gaseous IrCl2 (name: iridium dichloride) was studied in B2GP-PLYP-D3(BJ)//ωB97X-D3(BJ) (remark: not checked against measurements), where its VIE equals 9.91 eV, its IP_ad equals 9.89 eV, its VEA equals 2.94 eV, its adiabatic electron affinity equals 3.06 eV and its anion VDE equals 3.20 eV.
gaseous InCl2(NMe2) (name: dichloro(dimethylamido)indium) was studied in r2SCAN-D4//ωB97X-D3(BJ) (remark: not checked against measurements), where its VIE equals 8.29 eV, its IP_ad equals 7.80 eV, its VEA equals 0.51 eV, its adiabatic electron affinity equals 1.98 eV and its anion VDE equals 2.60 eV.
gaseous GaF3(CO) (name: carbonyltrifluorogallium) was studied in PBE0-D3(BJ)//ωB97X-D3(BJ) (remark: not checked against measurements), where its VIE equals 13.55 eV, its VEA equals 0.39 eV, its adiabatic electron affinity equals 1.93 eV and its anion VDE equals 3.23 eV.
Within ωB97M-V//ωB97X-D3(BJ), gaseous MgCp(SMe) (name: (cyclopentadienyl)(methanethiolato)magnesium) (remark: not checked against measurements) is found to have a VIE of 8.29 eV, an IP_ad of 8.07 eV, an adiabatic electron affinity of 0.17 eV and an anion VDE of 0.88 eV.
Within ωB97M-V//ωB97X-D3(BJ), gaseous Si(OEt)2 (name: diethoxosilicon) (remark: not checked against measurements) is found to have a VIE of 9.08 eV and an IP_ad of 8.37 eV.
Within CCSD(T)//ωB97X-D3(BJ), gaseous CH3Cl (name: chloromethane) is found to have a VIE of 11.35 eV and an IP_ad of 11.21 eV.
gaseous TaCl2(OEt) (name: dichloro(ethoxo)tantalum) was studied in ωB97M-V//ωB97X-D3(BJ) (remark: not checked against measurements; spin-contaminated), where its VIE equals 7.02 eV, its IP_ad equals 6.89 eV, its VEA equals 0.46 eV and its adiabatic electron affinity equals 0.73 eV.
gaseous GaCl2(NEtMe) (name: dichloro(ethylmethylamido)gallium) was studied in PBE0-D3(BJ)//ωB97X-D3(BJ), where its VIE equals 8.55 eV.
gaseous SnH(OH)3 (name: hydridotrihydroxotin) was studied in ωB97M-V//ωB97X-D3(BJ) (remark: not checked against measurements), where its VIE equals 11.35 eV, its IP_ad equals 10.36 eV, its adiabatic electron affinity equals 0.59 eV and its anion VDE equals 2.15 eV.
gaseous GaMe2(OEt) (name: ethoxodimethylgallium) was studied in CCSD(T)//ωB97X-D3(BJ) (remark: not checked against measurements), where its VIE equals 9.75 eV and its IP_ad equals 8.90 eV.
Within PBE0-D3(BJ)//ωB97X-D3(BJ), gaseous AlH2(vinyl) (name: dihydrido(vinyl)aluminium) (remark: not checked against measurements) is found to have a VIE of 10.21 eV, an IP_ad of 9.21 eV, an adiabatic electron affinity of 0.43 eV and an anion VDE of 0.99 eV.
Within ωB97M-V//ωB97X-D3(BJ), gaseous GeMe2(iPr) (name: isopropyldimethylgermanium) (remark: not checked against measurements) is found to have a VIE of 7.07 eV, an IP_ad of 6.13 eV, a VEA of 0.55 eV, an adiabatic electron affinity of 1.33 eV and an anion VDE of 1.80 eV.
Within ωB97M-V//ωB97X-D3(BJ), gaseous HONO (name: nitrous acid) is found to have a VIE of 11.55 eV, an IP_ad of 10.82 eV and an adiabatic electron affinity of 0.34 eV.
Within CCSD(T)//ωB97X-D3(BJ), gaseous Co(MeCp) (name: (methylcyclopentadienyl)cobalt) is found to have a VIE of 6.64 eV and an IP_ad of 6.64 eV.
Within PBE0-D3(BJ)//ωB97X-D3(BJ), gaseous Me2SO2 (name: dimethyl sulfone) is found to have a VIE of 10.67 eV and an IP_ad of 10.37 eV.
Within CCSD(T)//ωB97X-D3(BJ), gaseous iPrCp (name: isopropylcyclopentadienyl radical) (remark: not checked against measurements) is found to have a VIE of 8.03 eV, an adiabatic ionisation potential (AIP) for forming the rearranged cation of 7.12 eV, a VEA of 1.55 eV and an anion VDE of 1.95 eV.